Simulation summary

- Nb$_{3}$SiC$_{3}$ [P6$_{3}$/mmc]: DFT (PBEsol) E$_{form}$ -0.48 eV atom⁻¹
- MgSn$_{2}$Te$_{3}$ [P$\bar{3}$m1], (01$\bar{1}$3) surface: r2SCAN+rVV10 γ$_{surf}$ 0.40 J/m2
- W2Si3As3TeS3 [P-6]: r2SCAN+rVV10 net magnetic moment μ 0.00 μ_B/atom
- Ga$_{2}$Al$_{2}$GeO$_{8}$ [C2/m]: DFT (r2SCAN) density 4.91 g/cm³, energy relative to competing phases 5 meV/atom, cohesive energy 5.53 eV atom⁻¹
- LuGaO$_{3}$ [P6$_{3}$/mmc], (10$\bar{1}$0) surface: DFT (r2SCAN) γ$_{surf}$ 1.12 J/m2
- BeVO$_{2}$ [P3m1]: r2SCAN+U bulk modulus 171 GPa
- Ti$_{2}$CdN [P6$_{3}$/mmc]: DFT (r2SCAN) V/N 14.2 Å3/atom
- Nb$_{2}$Ru$_{4}$CdSn [I4$_{1}$/amd]: r2SCAN+rVV10 bulk modulus 239 GPa
- Ni$_{6}$Si$_{2}$B [P$\bar{6}$2m]: DFT (PBEsol) net magnetic moment μ 0.00 μ_B/atom
- CrB4O6N [P63/m]: Boltzmann equation in r2SCAN+U coherence fraction κ$_{C}$/κ$_{L}$ at 300 K (r2SCAN+U, BTE) 2.20 %, r2SCAN+U BTE mode-averaged phonon linewidth normalized by frequency at 300 K 1.18 %
- Zn$_{2}$TaN$_{3}$ [Cmc2$_{1}$]: Boltzmann equation in the hybrid HSE06 wave-like tunneling fraction of κ$_{L}$ at 300 K from the Boltzmann transport equation with HSE06 0.87 %, κ$_{ph}$ anisotropy ratio (max/min, 300 K, HSE06-BTE) 1.17, HSE06-BTE phonon thermal conductivity at 300 K, minimised over all directions 20.47 W/mK, mean relative phonon linewidth at 300 K (BTE, HSE06) 0.98 %, average lattice thermal conductivity at 300 K (HSE06) 21.86 W/mK
- Ti$_{2}$CH$_{2}$ [P$\bar{3}$m1]: DFT (r2SCAN) electrical resistivity of a square nanowire 8 nm wide at 300 K (r2SCAN, with any SOC correction) 37.1 μΩ-cm, r2SCAN Drude scattering time τ of electrons at 300 K, including any SOC correction 31.6 fs, phonon contribution to the electrical resistivity at 77 K (Ziman formula) 0.88 μΩ-cm, plasma energy ħω_p calculated with r2SCAN, including any SOC shift 3.46 eV, temperature coefficient of the phonon-limited resistivity at 300 K (r2SCAN, with any spin-orbit correction) 0.482 % per K, resistivity anisotropy ρ$_{max}$/ρ$_{min}$ (r2SCAN, with any spin-orbit correction) 1.01